First-principles data

Within MACE-MPA-0 (machine-learned potential), Ca2H2Se in P-3m1 is found to have a formation energy of -1.2 eV atom⁻¹.